Mg3CdZn2O6 (P3m1), Ag substituting for Mg (site 3 of 3), 1 in 9; GGA-PBE; a-axis lattice constant 3.369 Å; lattice parameter c 16.12 Å; average bond length at the dopant site (4 nearest neighbors) 2.248 Å; volume change per atom 1.617 %
InAlSb₂ (C2); HSE06@PBE; calculated Eg 0.84 eV
BiSbTe₃ (C2/m), 2D slab, 1 layer; PET-MAD-S 1.6+D3(BJ) (machine-learned potential); cleaving energy 0.34 J m-2
MgZnO₂(101̄0) slab (R3̄m), 4.3 Å film; PBE+D3(BJ); IP 4.01 eV
YSc₃Al₂N₆ (P3m1), neutral scandium vacancy (site 2 of 3), 48-atom cell; GGA-PBE (remark: doubtful: the moment doesn't fit the electron count, so bands are partly filled on this k-mesh); cell spin magnetic moment 1.125 Bohr magnetons; maximum site-projected spin moment 0.142 Bohr magnetons
InGaAlN₃(100) slab (P2₁), 9.8 Å film; r2SCAN meta-GGA; surface formation energy 2.03 J m-2
SnSi₃C₄(112̄0) slab (R3m), 8.1 Å film; GGA-PBE; EA 4.87 eV
WS₂ (tungsten disulfide), 2D slab; DFT-LDA; IP 6.04 eV
Ni2B (I4/mcm); GGA-PBE; electronic density of states near the Fermi level (within about 0.2 eV) 0.606 states/eV per atom
GaSb (gallium antimonide) (I4̄m2), (100) slab, 21.8 Å film; GGA-PBEsol (remark: doubtful); electronic density of states near the Fermi level (within about 0.2 eV) 0.383 states/eV per atom
HfZr₂CN₂(101̄0) slab (P3̄m1), 5.6 Å film; r2SCAN meta-GGA; electronic density of states near the Fermi level (within about 0.2 eV) 0.501 states/eV per atom
WMoSi4 (C2/m); PET-OMAD-S (machine-learned potential); average volume per atom 13.3 Å³ per atom
ε-Cu3Sn (Pmmn), (100) surface, 6.4 Å film; DFT-LDA; electron work function 4.86 eV
Na₃LiBrCl₃ (R3m); PET-OMat-S (machine-learned potential); shear sound speed (polycrystalline) 1.489 km s⁻¹; θD from elastic constants 162.9 K
Mg₂BiSb₃O₁₂ (Cmm2); r2SCAN meta-GGA; average volume per atom 11.6 Å³ per atom
YTaSi₂(010) slab (Pmc2₁), 15.9 Å film; r2SCAN meta-GGA; electron work function 3.21 eV